rev-vdW-DF2 gives B substituting for C (site 1 of 4) in AgC6F5 (Cmcm) (4.17% B) a total magnetic moment per cell of 1 μ_B and a largest single-site spin moment (m_max) of 0.147 μ_B.